First-principles data

[PBEsol] alpha-zirconium monosilicide(100), 6.9 Å thick layer: near-Fermi-level density of states (DOS, window half-width ≈ 0.2 eV) = 0.555 states/eV per atom
[PBE] Cd2O7Zn5 in R3m, rhombohedral: C33 = 207.9 GPa, C44 = 23.40 GPa
[LDA] RuFeCoSi in F-43m, (110) surface, 4.0 Å film: average nearest-neighbour interatomic distance = 2.369 Å, vertical distance between the film's topmost and bottommost nuclei = 2.075 Å, shortest nearest-neighbor distance = 2.359 Å
[MACE-MPA-0 (machine-learned potential)] AlAs3Ga2In2Sb2 in Cm, monoclinic: incompressibility = 51 GPa